{"compound": "Sc5Pt3", "space_group": "P63/mcm", "method": "r2SCAN meta-GGA", "absorptive part of the interband relative permittivity at 3 eV": 8.9, "absorptive part of the interband relative permittivity at 5 eV": 9.6}
{"compound": "PdRuTe4", "space_group": "P21/c", "method": "r2SCAN meta-GGA", "absorptive part of the interband relative permittivity at 3 eV": 17, "absorptive part of the interband relative permittivity at 5 eV": 7.6}
{"compound": "MgNi2In", "space_group": "P63/mmc", "method": "r2SCAN meta-GGA", "absorptive part of the interband relative permittivity at 0.5 eV": 30, "absorptive part of the interband relative permittivity at 0.75 eV": 22, "absorptive part of the interband relative permittivity at 1 eV": 20, "absorptive part of the interband relative permittivity at 1.25 eV": 19, "absorptive part of the interband relative permittivity at 1.5 eV": 15, "absorptive part of the interband relative permittivity at 2 eV": 11}
{"compound": "ZrAu4In", "space_group": "Cmmm", "method": "r2SCAN meta-GGA", "absorptive part of the interband relative permittivity at 0.5 eV": 18, "absorptive part of the interband relative permittivity at 0.75 eV": 22, "absorptive part of the interband relative permittivity at 1 eV": 33, "absorptive part of the interband relative permittivity at 1.25 eV": 33, "absorptive part of the interband relative permittivity at 1.5 eV": 27, "absorptive part of the interband relative permittivity at 2 eV": 25}
{"compound": "CaLa2ScSe4", "space_group": "P2/m", "method": "r²SCAN+rVV10", "absorptive part of the interband relative permittivity at 0.5 eV": 30, "absorptive part of the interband relative permittivity at 0.75 eV": 7.7, "absorptive part of the interband relative permittivity at 1 eV": 2.9, "absorptive part of the interband relative permittivity at 1.25 eV": 2.1, "absorptive part of the interband relative permittivity at 1.5 eV": 2.1, "absorptive part of the interband relative permittivity at 2 eV": 2.0}
{"compound": "CoRhPd2As2", "space_group": "P-4m2", "method": "r2SCAN meta-GGA", "absorptive part of the interband relative permittivity at 0.5 eV": 24, "absorptive part of the interband relative permittivity at 0.75 eV": 28, "absorptive part of the interband relative permittivity at 1 eV": 32, "absorptive part of the interband relative permittivity at 1.25 eV": 32, "absorptive part of the interband relative permittivity at 1.5 eV": 36, "absorptive part of the interband relative permittivity at 2 eV": 21}
{"compound": "Ag2AuZn6", "space_group": "C2/m", "method": "r2SCAN meta-GGA", "absorptive part of the interband relative permittivity at 3 eV": 10, "absorptive part of the interband relative permittivity at 5 eV": 3.4}
{"compound": "CaCoGa5", "space_group": "P4/mmm", "method": "r2SCAN meta-GGA", "absorptive part of the interband relative permittivity at 0.5 eV": 43, "absorptive part of the interband relative permittivity at 0.75 eV": 32, "absorptive part of the interband relative permittivity at 1 eV": 34, "absorptive part of the interband relative permittivity at 1.25 eV": 36, "absorptive part of the interband relative permittivity at 1.5 eV": 35, "absorptive part of the interband relative permittivity at 2 eV": 30}